Calculations on Al4CO4 [Cmc2_1] (+2% biaxial strain in the (001) plane, other dimensions held) with HSE yield a calculated lowest direct bandgap of 5.046 eV and a half-trace of the in-plane stress tensor (compression negative) of 6.370 GPa.
With PBE0, we obtain for Cs4Ca4AsPSb2 [Aem2] (at 1.5 GPa) a calculated lowest direct bandgap of 3.157 eV.
With rev-vdW-DF2, we obtain for ordered In0.5Sc0.5N [P-3m1] (on the lattice of GaScN2) a calculated lowest direct bandgap of 1.817 eV.
Calculations on Pb2ZnWO6 [I4/m] with HSE yield a calculated lowest direct bandgap of 3.645 eV.
With HSE06+D3(BJ), we obtain for zirconium tin sulfide (ZrSn2S6) [P-3m1] (on the lattice of ZrSn2Se6) a calculated lowest direct bandgap of 2.368 eV.
With GW (G0W0 from HSE06), we obtain for ilmenite CdO3Sn (-1.2% uniaxial strain along [1-100]) a calculated lowest direct bandgap of 3.205 eV. As measured, unstrained CdO3Sn (ilmenite, R-3) has a band gap of 3.07 eV.
With GGA-PBEsol, we obtain for rubidium silver bismuth bromide (Rb2AgBiBr6) [Fm-3m] (+1% uniaxial strain along [111]) a calculated lowest direct bandgap of 2.221 eV.
With SCAN0, we obtain for O4Rb3Sb [Imm2] (on the lattice of Cs3SbO4) a calculated lowest direct bandgap of 4.888 eV.
With LAK, we obtain for In2Ga3As5 [Imm2] a calculated lowest direct bandgap of 0.496 eV. Experiment gives Ga0.6In0.4As (alloy, F-43m) a band gap of 0.9 eV (polycrystal, direct, n-type, extrapolated to 0 K, optical absorption).
Calculations on Nb2Re2S7Te [Pm] with rVV10 yield a calculated lowest direct bandgap of 1.025 eV.
Calculations on Ca2Mg2SiGe [Pmc21] with r2SCAN+D3(BJ) (remark: doubtful: the gap is so narrow that the bands may be crossed or inverted) yield a calculated lowest direct bandgap of 0.178 eV.
With r²SCAN, we obtain for KSb [P21/c] a calculated lowest direct bandgap of 0.930 eV. In the lab, KSb (P21/c) shows a band gap of 0.9 eV.
Calculations on C4HClN2S2 [P2_1/c] with HSE06+D3(BJ) yield a calculated lowest direct bandgap of 2.465 eV.
Calculations on BeSe2 [Pnnm] (at 2 GPa) with r²SCAN yield a calculated lowest direct bandgap of 0.759 eV.
Calculations on SbTe2Tl [R-3m] (at 3 GPa) with SCAN0 (remark: doubtful: the run may have ended in a false, metastable or unconverged electronic or spin state) yield a calculated lowest direct bandgap of 0.248 eV.
With rVV10, we obtain for C11H24Cl6Ga2Te2 [P-1] a calculated lowest direct bandgap of 3.531 eV.